* Si(100)-(2×1), with one Cl on each dimer atom, etch step Cl2(g) → Cl (held as an anion, near the surface but with no covalent bond to it) + Cl (on the site's own Si and its neighbour Si), with the surface's Si-Si (the named bond) parted (the first reaction of Cl2 near the Si-Si dimer bond of (*Si)2(*SiCl)SiCl; biaxially strained by -2%), 1.14 nm² cell: transition-state theory on HSE06-D3(BJ)//r2SCAN+rVV10 (remark: r2SCAN+rVV10 missed its lab check on barriers; another bond may react more easily) log10 of the rate of crossing the barrier in s⁻¹ (from the gas at 1 Torr, per free site, 25 °C) -10.3, log10 of the rate of crossing the barrier in s⁻¹ (from the gas at 1 Torr, per free site, 250 °C) -4.8, log10 of the rate of crossing the barrier in s⁻¹ (from the gas at 1 Torr, per free site, 600 °C) -1.8, log10 of the rate constant of crossing the barrier in s⁻¹ (from the adsorbed state, 25 °C) -3.3, log10 of the rate constant of crossing the barrier in s⁻¹ (from the adsorbed state, 250 °C) 3.1
* bare amorphous Al2O3, one impact of a neutral 15 eV Ar atom, incident along the normal, aimed at a point 0.1 Å from the highest Al atom, on a line that passes 0.10 Å from Al 0.5 Å below the top and 1.69 Å from O at the top, slab at 0 K: RPBE on r2SCAN geometries (remark: not checked against measurements; one trajectory, not a mean; a learned potential made the glass) lasting energy change (of the relaxed slab and whatever left it, at rest, over the untouched slab and the free projectile) 0.55 eV
* monoclinic hafnium oxide, substitutional As on the Hf site (As_Hf), defect charge +1, excluding free-carrier scattering, n_def = 1×10²⁰ cm⁻³, cell with a < b < c: r2SCAN + T-matrix and Boltzmann transport (remark: this method missed its lab check on dopants that give free carriers; the defect's scattering is probably a little low; the host's anharmonic force constants fit less well than usual) lattice thermal conductivity at 300 K (along a) 11.3 W/(m K), lattice thermal conductivity at 300 K (along b) 12.2 W/(m K), lattice thermal conductivity at 300 K (perpendicular to a and b) 9.65 W/(m K)
* tungsten [Im-3m], ordered substitutional alloy with Mo occupying 1/16 of the W sites, W₁₅Mo (Pm-3m), neutral cell, [100] uniaxial tension with lateral and shear stresses relaxed: DFT-r2SCAN volume change (at 15% tensile strain) 5.2 %, volume change (at 17.5% tensile strain) 5.5 %, volume change (at 20% tensile strain) 5.4 %
* the reaction Ta(NH3)I5* → TaI5* + NH3* on N-terminated ε-TaN(10-11): harmonic transition-state theory on rev-vdW-DF2 (remark: this method missed its lab check on barriers; the path may rise further; only an estimate, as no saddle converged; a reactant or product has no intact minimum; further bonds break past the saddle) log10 of the forward rate constant in s⁻¹ (200 °C) 12.2, log10 of the forward rate constant in s⁻¹ (300 °C) 12.4, log10 of the forward rate constant in s⁻¹ (400 °C) 12.5
* O₃(ad) → O₂(ad) + O(ad) on Cp/Rh(211) (Cp precoverage 1.7 × 10¹⁴ cm⁻²), in-plane cell area 1.78 nm²: optB88-vdW//rev-vdW-DF2 (remark: not checked against measurements; an adsorbed state may be short-lived; it may split as it lands; the search may have missed a lower arrangement of the layer) reaction energy (each species adsorbed separately) -2.88 eV
* HfO₂/Ge(001), O atom (bonded to 2 Hf at 1.94 to 1.98 Å with an angle of 165°; 3.3 Å from the defect's centre; 2.3 Å into the amorphous HfO2 from the interface) at a Ge dangling bond (backed by two Ge and one O) with added F (charge 0; 0.2 Å into the amorphous HfO2 from the interface) in a stack: r2SCAN ΔSCF on HSE06 geometries (remark: atoms' shifts narrowly missed their lab check; one small model of the interface) core-level O 1s binding-energy shift (relative to the mean line inside the amorphous HfO2 without the defect) -0.90 eV
* AlH(CH3) adsorbed on Al/Ni-terminated NiAl(110) precovered with 2.4 (Cp) per nm², 1.64 nm² cell: optB88-vdW//rev-vdW-DF2 (remark: the same calculation in rev-vdW-DF2 missed its lab check on clean surfaces; the search may have missed a lower arrangement of the layer; the clean surface's cell may differ in width) change in adsorption energy from the clean surface (positive if weaker) -0.02 eV
* wurtzite AlN [P63mc], Hf on Al's site next to Y on Al's site, in its lowest form at each charge: DFT-HSE06 (remark: not checked against measurements) lowest principal value of the elastic dipole (positive if it expands the crystal) (charge 0) 25.7 eV, middle principal value of the elastic dipole (positive if it expands the crystal) (charge 0) 30.5 eV, highest principal value of the elastic dipole (positive if it expands the crystal) (charge 0) 32.7 eV
* aqueous cleavage of the Si-O bond of Si-OH at a corner of the cage Si4O6, whose other corners bear H (a cluster model of SiO2) by OH⁻, 1 M etchant, 3 more waters treated explicitly, associative channel: LC-ωPBE-D3(BJ)/SMD//B3LYP-D4 (remark: this method missed its lab check; the change with temperature is unreliable) log10 of the Eyring rate per bond in s⁻¹ (80 °C, 1 mol/L of etchant) 3.4
* uncovered (110) surface of GeO₂ with the rutile structure, ordered monolayer of the thiol C18H38S (R-SH → RS* + H*, R = octadecyl, H* on a surface anion): optB88-vdW on rev-vdW-DF2 geometries (remark: not checked against measurements; sensitive to the slab's thickness; a small difference, which magnifies errors; at one density or more, not every molecule is bonded to the surface; at one density or more, protons moved, so the layer isn't quite the equation's product) reaction energy per added molecule (on going from 3.74 to 4.20 per nm², negative if favourable) -1.8 eV
* hexagonal lanthanum oxide [P-3m1], F–Hf defect pair (F_O–Hf_La), ground-state configuration in each charge state: DFT-HSE06 (remark: the supercell may bias an open shell's anisotropy; not checked against measurements) lowest principal value of the elastic dipole (positive if it expands the crystal) (charge -1, Fermi level at the valence band top) -0.7 eV, middle principal value of the elastic dipole (positive if it expands the crystal) (charge -1, Fermi level at the valence band top) 3.4 eV, highest principal value of the elastic dipole (positive if it expands the crystal) (charge -1, Fermi level at the valence band top) 7.8 eV
* molybdenum [Im-3m], pair of substitutional manganese (replacing molybdenum) and interstitial oxygen atoms, supercell, N_sites = 108: DFT-r2SCAN Mn-O distance (in the most stable configuration found) 1.88 Å
* rutile TiO2 with 1 B for Ti and 1 F for O in 16 formula units, lowest arrangement found, stress-free, space group P1, the ideal rutile cell's axes a ≤ b: DFT-PBEsol (remark: the same calculation in PBEsol on the r2SCAN+rVV10 structure missed its lab check; the rutile cell can't hold a distortion that may lower it) optical permittivity along a 6.64, optical permittivity along b 6.69, optical permittivity along c 7.93
* F⁻-induced scission of the Zr–O bond of Zr(OSiH₃)₂(OH)-OSiH₃ (a model cluster for Zr silicate) in water, 3 additional explicit water molecules, 1 M etchant, pathway in which the metal first binds the incoming group: PBE0-D3(BJ)/SMD//B3LYP-D4 (remark: this method missed its lab check; includes the metal's uptake of water; the metal may hold too few waters; forms with a further bridge, which can be much lower, were left out) Gibbs energy of the product complex relative to the separated reactants (25 °C) -15.4 kJ/mol
* amorphous In-Ga oxide (In:Ga = 1:2), O atom (bonded to 3 Ga at 1.86 to 1.94 Å), defect-free, quenched sample 6: LAK on r2SCAN geometries (remark: such values missed their lab check; a learned potential made the glass) quadrupole coupling C_Q of ¹⁷O 5.58 MHz
* silicon monovacancy near the interface of Si₄O₅N₂ with the (001) face of silicon, 3.3 Å into the Si from interface 2, at a site bonded to 4 Si: DFT-HSE06 (remark: one site in one model; includes a wider rearrangement of the stack; the carrier is trapped on other atoms nearby; its rebonding leaves an atom further out short of a bond; not converged with the cell's size; a broken-symmetry spin state; this method missed its lab check) transition level above valence band of amorphous Si4O5N2 (0/-2) 3.33 eV, transition level below conduction band of amorphous Si4O5N2 (0/-2) 2.68 eV
* a-InGaZnO (In:Ga:Zn = 5:1:3), 96 O atoms, no defects, quench #5: r2SCAN with semicore states (remark: such values missed their lab check; a learned potential made the glass) mean size of the quadrupole coupling C_Q of ¹⁷O (over all) 2.98 MHz, mean size of the quadrupole coupling C_Q of ¹⁷O (over the 29 bonded to 3 metals) 4.41 MHz, mean size of the quadrupole coupling C_Q of ¹⁷O (over the 66 bonded to 4 metals) 2.38 MHz
* diffusion of the pair of substitutional Si and a vacancy on Ru sites along the Σ3 (111)[1-10] symmetric tilt grain boundary in CsCl-type RuAl: DFT-PBEsol (remark: not checked against measurements; the defect's lowest form includes an antisite, and might come apart; a path might leave an antisite behind) migration barrier (along [1-10]) 2.15 eV, migration barrier (along [11-2]) 2.15 eV
* fluorinated beta-Ga₂O₃(010), 11.6 F/nm², ligand transfer F* + TiCl4 → Cl* + TiFCl3, which hands Cl to a top Ga atom (originally bonded to 3 F and 2 O; already with 2 Cl in place of as many F), surface area of 1.37 nm² per cell: rev-vdW-DF2//r2SCAN+rVV10 (remark: r2SCAN+rVV10 missed its lab check on barriers; a higher saddle may lie on the way; a more strongly bound state lies off this path; no saddle was found; the ligand ends on another atom; the surface is metastable, as it has a lower form) overall barrier (largest rise from any state to a later one, desorption included) 0.51 eV
* Si2N2O [Cmc21], vanadium (V, which isn't a vacancy) on Si's site, net spin 2 μB at charge -1 and 3 μB at charge -2: DD-r2SCAN (remark: such values missed their lab check) vertical photoionization energy (electron release from charge -2) 2.30 eV, vertical emission energy if radiative (hole capture at charge -2) 5.74 eV
* reaction AlCpCl* → AlCl* + (Cp)* on D023-ZrAl3(110): non-spin-polarized r2SCAN+rVV10//rev-vdW-DF2 in VASP (remark: the same calculation in rev-vdW-DF2 missed its lab check; these minima needn't be the lowest) forward barrier from the local minimum just before the transition state 0.321 eV, reverse barrier from the local minimum just after the transition state 0.104 eV
* gas-phase ligand-exchange reaction Si(CH₂CH₃)(CH₃)₃ + Zn(C₂H₅)₂ → Si(CH₂CH₃)₂(CH₃)₂ + Zn(C₂H₅)(CH₃): r2SCAN-D4//ωB97X-D3(BJ) (remark: not checked against measurements) reaction enthalpy at 298 K -8.5 kJ/mol
* ZrCp(NMe2)3 adsorbed on α-cristobalite SiO2(101) with 4.9 F per nm², coverage 0.61 per nm², reacted: split into ZrC9H17N2F (with F from the surface, unbound) and C2H6N (on Si), 1 Zr-N bond opened: rev-vdW-DF2//r2SCAN+rVV10 (remark: not checked against measurements; other products may be lower) reactive adsorption energy from the gas (negative if exothermic) -1.27 eV